[r2SCAN] Ta3NbCo2Si4 (No. 5): average distance between Nb and its 15 nearest neighbours = 2.897 Å, average distance between Ta and its 15 nearest neighbours = 2.897 Å
[r2SCAN] HfNbPt2Ge2 (No. 31): average distance between Nb and its 15 nearest neighbours = 3.049 Å